First-principles data

crystal  system  method  remark  result
wurtzite AlN with Sc on 16.7% of the cation sites, with the dopants filling adjacent basal planes in turn  stress-free, Al40Sc8N48 cell, uniform polarization reversal through the layered hexagonal structure  r²SCAN+rVV10  not checked against measurements  switching barrier 159.3 meV per formula unit; energy of the reversed state relative to the start, with the dopants left in place -0.1 meV per formula unit
polar orthorhombic (Pca21) HfO2 with Sn on 6.25% of the cation sites and uncompensated vacancies on 1.56% of the O sites  stress-free, one quasi-random Hf30Sn2O63 cell, uniform polarization reversal with the polar and spacer layers swapping roles  r2SCAN meta-GGA  not checked against measurements  switching barrier 53.7 meV per formula unit; energy of the reversed state relative to the start, with the dopants left in place 18.2 meV per formula unit; spontaneous polarization (half the charge switched along c) 48.1 μC/cm²
wurtzite AlN with 4.17% Be on the cation sublattice and 4.17% O on the anion sublattice  stress-free, one Al46Be2N46O2 SQS, most favourable unconstrained ferroelectric reversal path identified in a cell of 48 f.u.  r2SCAN meta-GGA  not checked against measurements  switching barrier 88.2 meV per formula unit
Ta/N co-substituted polar orthorhombic Hf0.5Zr0.5O2, Ta at 3.12% of the cation sublattice and N at 1.56% of the anion sublattice  fully relaxed, one Zr16Hf15TaO63N SQS, uniform switching through the tetragonal P4_2/nmc structure  DFT-LDA  not checked against measurements  switching barrier 56.9 meV per formula unit; energy of the reversed state relative to the start, with the dopants left in place -0.5 meV per formula unit; spontaneous polarization (half the charge switched along c) 56.5 μC/cm²
polar orthorhombic (Pca21) Hf0.5Zr0.5O2 with Si on 6.25% of the cation sites  (111) film at -1% biaxial strain, one quasi-random Hf15Zr15Si2O64 cell, lowest unconstrained path found for polarization reversal in 32 formula units  r2SCAN meta-GGA  not checked against measurements; the path passes a structure below both polar states  switching barrier 4.4 meV per formula unit
HfO2 in space group Pca2₁ (No. 29)  coherent (nucleation-free) switching with polar-spacer role reversal, (001) film, +2% biaxial strain  DFT-LDA  not checked against measurements  switching barrier 44.0 meV per formula unit; spontaneous polarization (half the charge switched along c) 50.6 μC/cm²
ZrO2 in space group Pca2₁ (No. 29)  stress-free, uniform polarization reversal through the tetragonal structure  HSE06 on r²SCAN+rVV10 geometries  not checked against measurements  switching barrier 41.1 meV per formula unit
polar orthorhombic (Pca21) HfO2 with Y on 12.5% of the cation sites and Ta on 12.5% of the cation sites  zero stress, single Hf24Y4Ta4O64 SQS cell, homogeneous polarization switching with polar and spacer layers interchanged  r2SCAN meta-GGA  not checked against measurements; another path to the same state is lower  switching barrier 43.6 meV per formula unit